Calculated properties

PBEsol+DMFT predicts that orthorhombic AgNaMnTe₂ (F222, orthorhombic) has a largest persistent d-electron local moment in the paramagnet of 4.737 μB and a largest instantaneous d-electron local moment of 4.765 μB.
MACE-MPA-0 (machine-learned potential) predicts that orthorhombic MnCo₅Tl₆ (Cmmm, orthorhombic) (+1% biaxial strain in the (001) plane) has an atomic volume of 17.4 Å3/atom.
r²SCAN gives monoclinic PdCo₃SiGe₃ (Cm, monoclinic) (-1.6% biaxial strain in the (100) plane) a longest Co bond length in the first coordination shell of 2.821 Å and an ε_zz (z normal to the (100) plane) of 1.929 %.
PBEsol gives tetragonal Ru₃ZnSi₂ (P4/mmm, tetragonal) a formation energy from the elements of -0.51 eV atom⁻¹.
RPA@r²SCAN gives MgLi2SiS4 (C2) (remark: doubtful: it includes the strain energy of another functional's geometry) a ΔE relative to the I-42m configuration of -8.473 meV per atom.
r²SCAN+rVV10 gives TiWS3Se (R3m) an atomic volume of 19.2 Å3/atom.
PBEsol predicts that tetragonal Cs₂ScI₅ (P4/mmm, tetragonal) (+1.5% uniaxial strain along [001]) has an average electron effective mass of 2.33 m_e.
PBEsol gives orthorhombic Ru₃Co (Pmm2, orthorhombic) a mean density of states in a window of roughly ±0.2 eV centred on E_F of 1.023 states/eV per atom, a Fermi velocity averaged over the Fermi surface of 3.795 10⁵ m/s, a spin polarization P close to the Fermi level of 2.45 % and a maximum local spin moment of 0.376 μB.
PBEsol gives GdNiO2 (P4/mmm) (at 8 GPa) a relative change in volume ΔV/V_0 of -4.164 %.
MACE-MPA-0 (machine-learned potential) gives tetragonal Pt₅NiZn₄ (P4/mmm, tetragonal) a formation energy from the elements of -0.43 eV atom⁻¹.
PET-OMAD-S (machine-learned potential) predicts that rhombohedral Ga₃AlPSb₃ (R3m, rhombohedral) (+1% biaxial strain in the (0001) plane, other dimensions held) has a strain energy of 2.103 meV per atom and a mean in-plane normal stress in the tension-positive convention of 1.239 GPa.
PBEsol gives SmNiRuGe2 (I-4m2) a unit cell dimension a of 4.019 Å, a lattice constant c of 10.53 Å, a ρ of 8.888 g cm⁻³, a mean nearest-neighbour distance of 2.543 Å, a shortest Sm nearest-neighbour distance of 3.139 Å and a longest Sm bond length in the first coordination shell of 3.312 Å.
r²SCAN predicts that Sc2TeN (P4/mmm) has a ρ of 5.033 g cm⁻³, a mean nearest-neighbour distance of 2.671 Å, a unit cell dimension a of 3.782 Å, a lattice constant c of 5.341 Å and an avg. NN distance at the N site (6 neighbors) of 2.673 Å.
vdW-DF3-opt1 gives LaIrPdSb2 (P4/nmm) (-4.5% uniaxial strain along [001]) a mean density of states in a window of roughly ±0.2 eV centred on E_F of 0.443 states/eV per atom.
HSE06 gives rhombohedral LiIrPb₂O₆ (R3, rhombohedral) a formation energy from the elements of -0.96 eV atom⁻¹.
MS2 predicts that orthorhombic Ga₃Al₃N₅P (Pmm2, orthorhombic) has a mean density of states in a window of roughly ±0.4 eV centred on E_F of 0.034 states/eV per atom.